Computed values

[r2SCAN+rVV10] Ca₂PBr (R3̄m): cell volume per atom = 26.7 A^3/atom
[r²SCAN] Ba₄InPu₃O₁₂ (Im3̄m): magnetization M = 0.55 μ_B/atom
[r²SCAN] Cu₂MgCr₄S₈ (R3̄m): V_zz at the Cu nucleus = -1.84 ×10²¹ V/m², EFG asymmetry (Cu) = 0.00, magnitude of e²qQ/h at the Cu site = 9.77 MHz, highest Cu NQR frequency = 4.89 MHz, V_zz at the Mg nucleus = -1.49 ×10²¹ V/m², EFG asymmetry (Mg) = 0.00
[r²SCAN] half-Heusler YPdSb: minimum Pd–Sb interatomic distance = 2.85 Å, minimum Y–Pd interatomic distance = 2.85 Å
[r2SCAN+rVV10 shifted to the HSE06 gap] PdC₁₀N₂H₈Cl₄ (P1̄): refractive index extrapolated to infinite wavelength = 1.83, optical permittivity ε_opt = 3.34, refractive index n (λ = 589 nm) = 1.87, long-wavelength birefringence = 0.366, refractive-index anisotropy at 589 nm = 0.405, Abbe number = 25
[r²SCAN] Ca₂AgGa₆Sn (P4̄m2): V_zz at the Ca nucleus = -0.81 ×10²¹ V/m², EFG asymmetry (Ca) = 0.83, magnitude of e²qQ/h at the Ca site = 0.799 MHz, highest Ca NQR frequency = 0.158 MHz, V_zz at the Ag nucleus = -5.70 ×10²¹ V/m², EFG asymmetry (Ag) = 0.00
[r²SCAN] Co₃Ir₂ (R3̄m): formation energy per atom = 0.06 eV atom⁻¹
[r²SCAN] V₉Cu (Cmmm): ε_1 at 633 nm = 0.62, imaginary part of the dielectric function at 633 nm = 20
[HSE] Eu₂(CO₃)₃ (C2): calculated E_g = 3.08 eV
[r²SCAN] V₂RhIr₉ (P4/mmm): imaginary part of the interband dielectric function at 0.5 eV = 175, imaginary part of the interband dielectric function at 0.75 eV = 87, imaginary part of the interband dielectric function at 1 eV = 79, imaginary part of the interband dielectric function at 1.25 eV = 70, imaginary part of the interband dielectric function at 1.5 eV = 53, imaginary part of the interband dielectric function at 2 eV = 43
[HSE] SrGa₂UBr₈ (P2/m): calculated min. direct gap = 2.14 eV
[r²SCAN] Cs2AuIF8 (Immm): cell volume per atom = 19.6 A^3/atom
[r²SCAN] Y3SeO7 (C2221): reflectivity at 450 nm = 15 %, reflectivity at 550 nm = 15 %, reflectivity at 633 nm = 14 %, reflectivity at 650 nm = 14 %
[r2SCAN + SOC] Ti2V2In (I4/mmm): orbital contribution to the Ti magnetic moment with spins oriented along the c axis = 0.000 Bohr magnetons, orbital contribution to the V magnetic moment with spins oriented along the c axis = -0.019 Bohr magnetons, orbital contribution to the Ti magnetic moment with spins oriented along the a axis = -0.003 Bohr magnetons, orbital contribution to the V magnetic moment with spins oriented along the a axis = -0.018 Bohr magnetons
[r2SCAN shifted to the HSE06 gap] Na₂Mn₂S₃ (C2/c): direct absorption edge (α = 1 μm⁻¹) = 3.59 eV, calculated E_onset − E_g = 0.12 eV, direct absorption edge (α = 10 μm⁻¹) = 3.88 eV, 589 nm absorption coefficient due to k-conserving transitions = 0.00 per μm, ideal solar cell efficiency η (thickness L = 0.5 μm, direct absorption) = 0.9 %
[r²SCAN] Y2MgAu3Zn4 (P-4m2): density of states at the Fermi level with spin-orbit coupling = 0.46 per eV per atom